crystal; case; functional; remark; result
(101) surface of α-cristobalite SiO₂ with 4.9 Si–H bonds per nm²; reaction Si-H* + SiMe3(NMe2) → Si-NMe2* + SiHMe3 (SiMe3(NMe2) = (dimethylamino)trimethylsilane), slab cell with a surface area of 1.63 nm²; r2SCAN+rVV10; -; "Bader charge of the reacting H atom at the transition state -0.73 e; Bader charge of the reacting N atom at the transition state -1.52 e"
amorphous HfO2 with 6.7 OH per nm²; "reaction O-H* + Hf(MeCp)2Me(OMe) → O-Hf(MeCp)2Me* + MeOH (Hf(MeCp)2Me(OMe) = methoxo(methyl)bis(methylcyclopentadienyl)hafnium) at a full inhibitor layer of butanethiol (bound by BuSH + OH* → C4H9S* + H2O; 3.3 per nm²), less one molecule per cell,, 1.19 nm² cell"; r2SCAN+rVV10; one patch of a glass that a learned potential made; "Bader charge of the reacting H atom at the transition state 0.63 e; Bader charge of the reacting Hf atom at the transition state 2.31 e"
β-Si₃N₄(0001) surface with 6.0 NH₂/nm² and 6.0 NH/nm²; reaction N-H* + Mo(NtBu)2(NMe2)2 → N-Mo(NtBu)2(NMe2)* + HNMe2 (first ligand exchange), lateral cell area of 1.50 nm²; r2SCAN+rVV10; -; "Bader charge of the reacting H atom at the transition state 0.48 e; Bader charge of the reacting Mo atom at the transition state 2.28 e"